Compound; Space group; Case; Functional; Remark; Result
CaLa2HfO6; R3; antimony atom occupying a hafnium lattice site (Sb_Hf), site fraction 1/4; HSE06; -; "calculated largest energy gap near the Fermi level 2.871 eV; calculated energy separation between the highest filled and lowest empty states 1.205 eV; total magnetization of the cell 1 μ_B; largest local magnetic moment (spin contribution) 0.192 μ_B"
TaMoN; P4/nmm; Ag substituting for Mo, 12.5% Ag; HSE06; -; D(E) averaged from about 0.4 eV below to about 0.4 eV above EF 0.290 states/eV per atom
CaMgLa2(110) surface; P4/mmm; 14.1 Å thin film; HSE03+SOC; -; calculated energy band gap 0.00 eV
NaPSe3; C2/m; (110) surface, 12.0 Å film; WC; doubtful: it includes the strain energy of another functional's geometry; surface energy per unit area 0.11 J m-2
PuAs; Fm-3m; -; PBEsol; -; average volume per atom 23.9 Å3/atom
CaCo5; P6/mmm; La substituting for Ca, 1 in 6; BEEF-vdW; -; "D(E) averaged from about 0.4 eV below to about 0.4 eV above EF 1.396 states/eV per atom; spin polarization near the Fermi level -78.75 %; largest local magnetic moment (spin contribution) 1.715 μ_B"
Zn4Al; C2/m; -; PET-OMAD-S (machine-learned potential); -; K0 83 GPa
RhAgP2O8; C2/m; -; HSE06; -; net magnetic moment μ 0.00 μB/atom
ZrSn2SSe5; Cm; -; optPBE-vdW; doubtful: it includes the strain energy of another functional's geometry; E_form -0.67 eV atom⁻¹
Sr2Zn4Ga3Ge; C222; neutral zinc-on-gallium antisite (Zn_Ga) (5-fold site), 30 atoms per supercell, pure elements as reference; HSE06; doubtful: it includes the strain energy of another functional's geometry; formation energy E_f 0.51 eV
InGa6P7; Imm2; neutral missing gallium atom (v_Ga) (site 3 of 3), supercell of 28 atoms; LDA; -; "calculated largest energy gap near the Fermi level 0.802 eV; calculated energy separation between the highest filled and lowest empty states 0.000 eV"
wolframite-type MgMoO4; P2/c; -; PBEsol; -; average electron effective mass 1.78 mₑ